crystal; symmetry; system; method; remark; result
a-InGaZnO₄ at a low density of 4.75 g/cm³; -; "In atom (with a share of the trapped electrons; neighbours O at 2.12, 2.14 and 2.19 Å; nearest metal Zn at 2.57 Å; 3.12 Å from the defect) at interstitial H (charge -1; as a hydroxyl; nearest metals Zn at 2.6 Å, In at 2.7 Å, Ga at 2.7 Å, Zn at 2.8 Å and Ga at 2.9 Å)"; r2SCAN; "a learned potential made the glass; metals trap two of the electrons, and in HSE06 such forms are almost never as stable as charge +1; includes a lasting rearrangement of the glass"; increase in s-electron count within the atomic sphere relative to the same atom without the defect 0.21
antipolar orthorhombic (Pbca) Hf0.5Zr0.5O2 with Sn on 6.25% of the cation sites and uncompensated vacancies on 1.56% of the O sites; -; stress-free, one quasi-random Hf15Zr15Sn2O63 cell; r2SCAN+rVV10; -; "effective coordination number of oxygen 3.4; average bond distance of O to its bonded neighbors 2.139 angstrom"
low quartz (silica); -; Ga_Si-N_O, charge 0, C1 symmetry, atom: the defect's N, with 1 Si and 1 Ga as neighbours; r2SCAN; -; "single-atom spring constant k_max along the stiffest direction with all other atoms clamped 29.2 eV/Å²; on-site IFC (intermediate axis, other atoms fixed) 5.46 eV/Å²; self-force constant along the softest principal axis with the rest of the lattice frozen 3.63 eV/Å²"
wurtzite AlN with Zn on 8.33% of the cation sites and Ti on 8.33% of the cation sites; -; (0001) film at -1% biaxial strain, one quasi-random Al40Zn4Ti4N48 cell; r2SCAN+rVV10; -; "mean in-plane Born effective charge of Al (plane normal to c) 2.59 e; average cc component of the Born effective charge tensor of Al 2.74 e; mean in-plane Born effective charge of Zn (plane normal to c) 1.74 e; average cc component of the Born effective charge tensor of Zn 2.05 e; mean in-plane Born effective charge of Ti (plane normal to c) 3.40 e; average cc component of the Born effective charge tensor of Ti 4.04 e"
polar orthorhombic (Pca21) ZrO2; -; (001) film at 0% biaxial strain, uniform polarization reversal through the tetragonal structure; r2SCAN+rVV10; -; "saddle-point volume per cation site 34.00 Å3; theoretical VBM–CBM gap (at the transition state) 4.73 eV"
clean Cu(111) single-crystal surface; -; ordered monolayer of the phosphonic acid C2H7O3P (R-PO(OH)2 → RPO3H* + ½ H2, R = ethyl), molecules packed at 4.55 per nm², 1 to a cell; rev-vdW-DF2; -; "number of adsorbate–surface bonds averaged over the molecules 3 per molecule; average length of the bonds between the molecule's oxygen and surface copper 2.18 angstrom"
a 2-atom Ru cluster on bare TiC(100); -; unreacted with the surface; r2SCAN+rVV10; this method missed its lab check; energy of the heaped or upright form less the flat-lying form 3.02 eV
w-aluminum nitride; -; Al_N, charge 0, spin 1, about C3v symmetry, nucleus: Al with 3 N at 1.86 to 1.87 Å and 1 Al at 2.32 Å, 2.32 Å from the atom with the most spin, mean of 3 alike; DD-PBE0 on HSE06 geometries; -; "e²qQ/h of ²⁷Al 5.94 MHz; Voronoi atomic spin population ρ 0.221 electrons"
Si₂N₂O (disilicon dinitride oxide); -; struck O lattice atom, single 20.6 eV recoil event, 200-atom sinoite supercell with a > b > c at 0 K, struck atom 2-fold coordinated by Si, momentum directed away from a bond partner and tilted approx. 3° from that bond, at 29° to the direction of a bonded atom and 99° to the c axis, initial line of flight passing 0.5 Å from the N atom 2.7 Å ahead; r2SCAN molecular dynamics; -; "PKA kinetic energy at t = 2.85 fs 15.00 eV; PKA kinetic energy at t = 4.31 fs 9.46 eV; PKA kinetic energy at t = 5.92 fs 6.91 eV; PKA kinetic energy at t = 9.08 fs 7.39 eV; PKA kinetic energy at t = 12.65 fs 5.80 eV; PKA kinetic energy at t = 19.11 fs 3.73 eV"
the bcc Mo(110) / 4 atomic planes of W2N (fcc metal with ordered N in half of its octahedral holes)(001) / bcc Mo(110) junction; -; listed from the bottom up, matched at 8:3:8 surface cells, strained by up to 2.6%, each crystal's close-packed rows turned from the last one's by 8° then 8°; RPBE; "the same calculation in r2SCAN missed its lab check; an idealized interface; a layer is distorted or partly rebuilt; a lower structure may exist"; W_adh (W₂N/upper Mo) 4.12 J/m2
amorphous InGaZnO_x (In/Ga/Zn molar ratio 1/1/4); -; "O atom (bonded to 2 In and 2 Zn; 3.05 Å from the defect) at an O vacancy (charge +2; the missing O was bonded to 1 In, 1 Ga and 1 Zn; nearest metals In at 2.2 Å, Zn at 2.3 Å, Ga at 2.8 Å, Zn at 3.1 Å and Zn at 3.4 Å)"; r2SCAN; "such values missed their lab check; a learned potential made the glass"; "C_Q(¹⁷O) 2.27 MHz; η_Q 0.64"
the aqueous cleavage of the Sn-O bond of Sn(OH)3-OSn(OH)2CH3 (a cluster model of a tin-oxo resist) by HF; -; 3 further explicit waters, etchant at 1 mol/L, a path on which the metal first binds the new group; LC-ωPBE-D3(BJ)/SMD//B3LYP-D4; "this method missed its lab check; the change with temperature is unreliable; rough, as its top isn't a saddle; the metal has fewer neighbors than in many solids, so may react far more easily than its film; the metal may hold too few waters; ωB97M-V's barriers on metals are below measured ones; forms with a further bridge, which can be much lower, were left out"; per-bond log10 TST rate (rate in s⁻¹) for 1 M etchant at T = 80 °C 7.4
surface reaction CHNH_ads → CH_ads + NH_ads on NbSi₂(101̄2), Si termination; -; -; harmonic transition-state theory on optB88-vdW//rev-vdW-DF2; "the same calculation in rev-vdW-DF2 missed its lab check on barriers; the surface itself rearranges"; log10 of the reverse rate constant in s⁻¹ at 300 °C, per site at unit coverages -3.1
Cu₈BaAs₄; I4/m; r2SCAN-relaxed structure; HSE06; -; "resistivity–mean free path product for transport along a, constant-λ approximation 40.8 ×10⁻¹⁶ Ω m²; ρ₀λ product along c (constant mean free path approximation) 12.7 ×10⁻¹⁶ Ω m²; ρ_0λ from the directionally averaged conductivity in the constant-mean-free-path approximation 23.5 ×10⁻¹⁶ Ω m²"
amorphous CaMgSi2O6; -; reaction Mg-O + H2O → Mg-OH + H-O of one molecule with one Mg-O bond, at one 1.91 Å bond picked as typical, with the attacked Mg bonded to 4 O, and the leaving O to 1 Si, 1 Mg and 1 Ca at angles of 98° and 142° to the bond, at the transition state; r2SCAN+rVV10; "a learned potential made the glass; other bonds change too; the attacked bond doesn't fully break"; "imaginary frequency ω_i of the unstable mode in an otherwise rigid glass 283 1/cm; Mg(attacked)–O(leaving) distance 2.05 angstrom; distance between the attacked Mg and the O of the molecule 2.07 angstrom; separation between the incoming molecule's O and the transferred H 1.74 angstrom; distance d(O–H) between the leaving and transferred atoms 1.00 angstrom"
gas-phase ion-pair formation e⁻ + SnMe3I → SnMe3⁺ + I⁻ + e⁻; -; -; PBE0-D3(BJ)//ωB97X-D3(BJ); not checked against measurements; thermodynamic threshold energy at 0 K 6.40 eV